First-principles data

- SiTeSe in P2₁/c, carriers: electrons: HSE06 minimum vertical separation between the two lowest conduction bands near the CBM (HSE06, up to 5 eV) 0.00 eV, HSE06-calculated limited DOS effective mass of electrons 1.73 m0
- 1T-platinum disulfide in P3̄m1: HSE06 minimum vertical separation between the two lowest conduction bands near the CBM (HSE06, up to 5 eV) 0.22 eV, HSE06-calculated limited DOS effective mass of electrons 1.27 m0
- ZnSb₂O₄ (zinc antimonite) in C2/m: HSE06 minimum vertical separation between the two lowest conduction bands near the CBM (HSE06, up to 5 eV) 0.37 eV, HSE06-calculated limited DOS effective mass of electrons 0.96 m0
- Ga₂ZnGeN₄ in I4̄: HSE06 minimum vertical separation between the two lowest conduction bands near the CBM (HSE06, up to 5 eV) 1.55 eV
- ordered Hf₀.₅Zr₀.₅SeS₂ in Pm, carriers: electrons: HSE06 minimum vertical separation between the two lowest conduction bands near the CBM (HSE06, up to 5 eV) 0.02 eV, HSE06-calculated limited DOS effective mass of electrons 0.74 m0
- Ge3N4 in I-43d: HSE06 minimum vertical separation between the two lowest conduction bands near the CBM (HSE06, up to 5 eV) 1.09 eV, HSE06-calculated limited DOS effective mass of electrons 0.24 m0
- BeSnP2 in P-4m2: HSE06 minimum vertical separation between the two lowest conduction bands near the CBM (HSE06, up to 5 eV) 0.66 eV
- InSbS₃ in Pnma, carriers: electrons: HSE06 minimum vertical separation between the two lowest conduction bands near the CBM (HSE06, up to 5 eV) 0.08 eV, HSE06-calculated limited DOS effective mass of electrons 0.78 m0